Computed values

Pt(111) under 1.5% of biaxial compression was studied in r2SCAN+rVV10 (remark: the program warned about an electronic state), where its Pt d-band center relative to E_F, topmost layer equals -2.41 eV. a single pseudomorphic atomic layer of Pt on Ru(0001) was studied in r2SCAN+rVV10 (remark: the added element's arrangement is assumed), where its Pt d-band center relative to E_F, topmost layer equals -2.79 eV.